Simulation summary

tetragonal GaO4Os (I4_1md) by r2SCAN → 2p orbital population per O atom (occupied states) 4.9, E_F-referenced center of mass of the occupied O 2p partial DOS -4.62 eV
LaGaO2S (P4mm) by r2SCAN → 5d orbital population per La atom (occupied states) 1.3, centre of gravity of the occupied La 5d states with respect to the top of the valence band -2.46 eV, 4f orbital population per La atom (occupied states) 0.2, centre of gravity of the occupied La 4f states with respect to the top of the valence band -1.57 eV, 4s orbital population per Ga atom (occupied states) 0.6, centre of gravity of the occupied Ga 4s states with respect to the top of the valence band -6.03 eV